DFT results

At the optPBE-vdW level, Pb_{In} in InGaZnO₄ (indium gallium zinc oxide) (space group No. 160) (1 in 4) (remark: doubtful: it includes the strain energy of another functional's geometry) shows a ΔE_sub of 2.16 eV.
At the GGA-PBEsol level, Pb_{Ga} (site 1 of 3) in Mg-Pd-Ga compound Mg₂PdGa₈ (space group No. 65) (1 in 24) shows a ΔE_sub of 0.37 eV.
According to HSE, Cu_{In} in In1 Si1 Te3 (space group No. 162) (1 in 6) (remark: doubtful: it includes the strain energy of another functional's geometry) has a ΔE_sub of 2.09 eV.
According to GGA-PBEsol, Zn_{Ga} in B1 Ba1 F2 Ga1 O3 (space group No. 176) (1 in 6) has a ΔE_sub of 3.43 eV.